First-principles data

Crystal, Symmetry, Method, Computed direct band gap [eV]
Ag2HgSiO4, Fmm2, DFT-HSE06, 1.51